Simulation summary

With r2SCAN ΔSCF on HSE06 geometries, we obtain for an added Se atom (bonded to 2 Si at 2.09 to 2.24 Å with an angle of 96°; 4.2 Å into the amorphous Si3N4 from the interface) at an N dangling bond (backed by two Si) with Se in place of the N (charge 0; 4.2 Å into the amorphous Si3N4 from the interface) in a stack of SiO2/Si3N4 (remark: atoms' shifts narrowly missed their lab check; one small model of the interface) a difference of the Se 3d binding energy from that of gaseous H2Se (the solid's counted from the valence band maximum of amorphous Si3N4, and the gas's from the vacuum level) of -8.87 eV.